Calculated properties

formula & space group & theory & mean atomic volume [Å³/atom] \\
\hline
Sb2OSe2 & C2/m & r2SCAN+rVV10 & 24 \\
GaRhY & Pnma & r²SCAN & 19 \\